Simulation summary

Calculations on gaseous TeO3 (name: tellurium trioxide) with binary-encounter-Bethe (BEB) theory on G0W0 levels//ωB97X-D3(BJ) (remark: not checked against measurements) yield an electron-impact total ionization cross section (TICS) at 15 eV of 0.564 Å², an electron-impact total ionization cross section (TICS) at 20 eV of 2.31 Å², an electron-impact total ionization cross section (TICS) at 30 eV of 4.92 Å², an electron-impact total ionization cross section (TICS) at 50 eV of 7.44 Å², an electron-impact total ionization cross section (TICS) at 70 eV of 8.24 Å² and an electron-impact total ionization cross section (TICS) at 100 eV of 8.36 Å².